Compound, Symmetry, Theory, Calculated energy band gap [eV]
ZrSe, P4/nmm, HSE06+D3(BJ), 0.00